{"formula": "hydroxylated α-cristobalite SiO2(101) (single silanols, 4.9 OH/nm²)", "case": "band of the antisymmetric deformation of CH3 bonded to O (6 modes per cell) at the reacting site before the step O-Hf(OMe)3* + H2O → O-Hf(OH)(OMe)2* + MeOH (earlier: Hf(OMe)4 monomer binds at O-H and loses OMe as MeOH), A_cell = 1.6 nm²", "xc": "rev-vdW-DF2", "remark": "not checked against measurements", "out-of-plane IR intensity per cell [km/mol]": 9.0}